In2GaSeS3 (space group P3m1) by r2SCAN+D3(BJ) -> near-Fermi-level density of states (DOS, window half-width ≈ 0.2 eV) 0.424 states/eV per atom